Calculated properties

When a (010) film of TaMo (about 9 Å thick ({110} on the underlying cubic axes)) is calculated with DFT-PBEsol, the average DOS within approximately ±0.2 eV of the Fermi level is 0.834 states/eV per atom.
When the (110) surface of InSn (space group P4/mmm) (4.7 Å film) is calculated with DFT (LDA), the electron work function is 4.34 eV.
We ran DFT-PBEsol on Al2NP (space group P3m1) and found that its polycrystalline shear modulus in the Voigt-Reuss-Hill approximation is 55.07 GPa, its E_VRH is 142.8 GPa, its elastic stiffness constant C11 is 184.2 GPa, its elastic stiffness constant C12 is 82.89 GPa, its elastic stiffness constant C13 is 66.99 GPa and its elastic stiffness constant C33 is 255.6 GPa.
We ran DFT-PBEsol on a substitutional Sb impurity at the Si site (site 3 of 5) in Ge3 Si5 (space group #156) (1 in every 20 substituted) and found that its computed electronic gap between occupied and empty levels is 0.000 eV.
When F2 H1 Na3 (100) (space group #12) (10.0-Å-thick slab) is calculated with DFT-PBE, the IP is 4.50 eV.
We ran hybrid DFT (HSE06) on a substitutional In impurity at the Cd site in Cd1 Te1 (space group #119) (doped at 1 in 16, biaxially strained by +0.75% in the (001) plane) and found that its net μ_spin per cell is 0.997 μ_B and its maximum atom-resolved spin moment is 0.098 μ_B.
We ran DFT (LDA) on Ga2Al2NAsP2 (space group Cm) (remark: doubtful: it includes the strain energy of another functional's geometry) and found that its excess enthalpy over a mechanical mixture of Cm Ga2Al2NP3 and Cm Ga2Al2NAs3 is -10.49 meV atom⁻¹.
When a sheet of 3R-WS2 (space group R3m) (2 layers) is calculated with HSE06@PBE (remark: doubtful), the electron affinity is 3.59 eV.